DFT-PBEsol gives NbTiMo2 (space group Cmmm) (on the lattice of NbWMo2) a ⟨dNN⟩ of 2.714 Å and an average Ti-site bond length (8 nearest neighbors) of 2.724 Å.
DFT-PBEsol gives tetragonal K2CuBr4 (space group P4/mmm, tetragonal) (constrained to the K2PdBr4 lattice) a ⟨dNN⟩ of 2.685 Å and an average Cu-site bond length (4 nearest neighbors) of 2.409 Å.
DFT-PBEsol predicts that HfZrV2N4 (space group Cmmm) (on the lattice of HfZrTi2N4) has a ⟨dNN⟩ of 2.186 Å and an average V-site bond length (6 nearest neighbors) of 2.196 Å.
DFT-PBEsol gives trigonal Rb2PtC2 (space group P-3m1, trigonal) (+3% biaxial strain parallel to (0001), zero out-of-plane strain) a ⟨dNN⟩ of 2.194 Å, a shortest Pt–neighbor distance in the first coordination shell of 1.955 Å and a longest Pt bond length in the first coordination shell of 1.955 Å.
DFT-PBEsol gives B2 TiFe (constrained to the TiRe lattice) a ⟨dNN⟩ of 2.669 Å and an average Fe-site bond length (8 nearest neighbors) of 2.669 Å.
DFT-PBEsol predicts that In2BAs3 (space group I-4m2) (on the lattice of Ga2BAs3) has a ⟨dNN⟩ of 2.286 Å and an average In-site bond length (4 nearest neighbors) of 2.465 Å.
DFT-PBEsol gives cubic magnesium oxide (space group Fm-3m, cubic) (+2.4% biaxial strain parallel to (001), zero out-of-plane strain) a ⟨dNN⟩ of 2.108 Å, a shortest Mg–neighbor distance in the first coordination shell of 2.108 Å and a longest Mg bond length in the first coordination shell of 2.159 Å.
DFT-PBEsol gives InAlN2 (space group R-3m) (on the lattice of ScAlN2) a ⟨dNN⟩ of 2.094 Å and an average In-site bond length (6 nearest neighbors) of 2.236 Å.